ScY2Al2N5 [C2/m] / PBEsol (remark: doubtful: it includes the strain energy of another functional's geometry) / formation energy -1.49 eV/atom
MoO12W3 [Cm, monoclinic], pressurized to 10 GPa / r2SCAN / volume per atom 13.3 Å³ per atom
CoZnAl [F-43m] / PBEsol / second-order elastic constant C44 30.46 GPa / Hill-averaged Poisson ratio 0.371 / polycrystalline longitudinal sound velocity 5.345 km s⁻¹ / transverse elastic wave velocity in the polycrystal 2.419 km s⁻¹ / θ_D^el 333.6 K
S2W [P6_3/mmc, hexagonal] / rSCAN / calculated E_g^dir 1.914 eV; vs lab value: smallest direct gap 1.98 eV (300 K, A exciton transition energy, exciton binding not added)
Ca2O6ScTa [Pmm2, orthorhombic] / PBE / mass density 4.930 g/cm^3 / nearest-neighbor distance averaged over all atoms 2.030 Å / unit-cell parameter a 3.994 Å / cell length b 8.060 Å / cell length c 4.207 Å / average of the 6 shortest interatomic distances from the Ca site 2.544 Å
HfSSe [P2_1/m, monoclinic], +1.6% [001] uniaxial strain, lateral dimensions fixed / PBE+D3(BJ) / nearest-neighbor distance averaged over all atoms 2.580 Å / distance from hafnium to the closest atom in its first coordination shell 2.533 Å / maximum first-shell Hf–neighbour separation r_max 2.676 Å
CuLiNa2S2 [P-6m2, hexagonal] / PET-OMat-S (machine-learned potential) / second-order elastic constant C44 17.10 GPa
SnGe2SiO8 [C2/m], -1% uniaxial strain along [001] / PBEsol / volume per atom 9.6 Å³ per atom
hcp Pd / PBE (remark: doubtful) / density of states N(E) averaged over approximately E_F ± 0.2 eV 2.440 states/eV per atom
NbP [I4_1md, tetragonal], +0.75% biaxial strain parallel to (110) / PBEsol / energy difference ΔE with respect to the unstrained lattice 2.273 meV/atom / average in-plane stress (σ_xx + σ_yy)/2 (tensile > 0) 3.340 GPa
CNTaZr [P4/mmm, tetragonal], -0.8% uniaxial strain parallel to [001] / r2SCAN / average Poisson strain 0.131 %
AgPt6Zn [P4/mmm, tetragonal] / PBEsol / formation energy -0.15 eV/atom
Li2NbO6Sb [Amm2, orthorhombic] / PBEsol / formation energy -1.98 eV/atom
InN2Sc [Amm2, orthorhombic] / PET-OMat-S (machine-learned potential) / G_VRH 108.1 GPa / modulus of elasticity (Hill average) 269.8 GPa / Hill-averaged Poisson ratio 0.247 / polycrystalline longitudinal sound velocity 7.130 km s⁻¹ / transverse elastic wave velocity in the polycrystal 4.132 km s⁻¹ / θ_D^el 591.3 K
rock salt AgCl [Fm-3m, cubic], -0.8% uniaxial strain parallel to [001] / B3PW91 / calculated E_gap 2.21 eV; vs lab value: unstrained AgCl (Fm-3m): band gap 3.2 eV (indirect)
rock salt SrTe [Fm-3m, cubic], -1.5% biaxial strain parallel to (001) / SCAN / hole effective mass (harmonic mean over directions) 0.371 m_e / energy difference ΔE with respect to the unstrained lattice 5.362 meV/atom / average in-plane stress (σ_xx + σ_yy)/2 (tensile > 0) -1.551 GPa
marcasite-type P2Ru, +3% uniaxial strain parallel to [100] / LDA / energy difference ΔE with respect to the unstrained lattice 13.39 meV/atom / uniaxial stress σ (positive in tension) 10.10 GPa
beta-NOTa, under biaxial strain of -4.5% in the (001) plane, other dimensions fixed / PBE / electron effective mass 0.62 m_e
F2V [P4_2/mnm, tetragonal], -0.5% biaxial strain parallel to (001) / HSE03 / maximum spin magnetic moment on a single atom 2.731 μ_B
CdTe2Zn [R-3m, rhombohedral] / PBEsol+D3(BJ) (remark: doubtful: it includes the strain energy of another functional's geometry) / formation energy -0.13 eV/atom
O6RbRu2Sc [P4/mmm, tetragonal] / optB86b-vdW (remark: doubtful: it includes the strain energy of another functional's geometry) / formation energy -1.67 eV/atom
Mo2SeTe3 [Pm, monoclinic], +2% biaxial strain parallel to (001) / r2SCAN+D3(BJ) / volume per atom 24.8 Å³ per atom
Ba2O6PbTi [Fm-3m, cubic] / PBEsol (remark: doubtful) / hole effective mass (harmonic mean over directions) 1.094 m_e
TiPtS4 [P2/m] / rev-vdW-DF2 / average of the 6 shortest interatomic distances from the Ti site 2.438 Å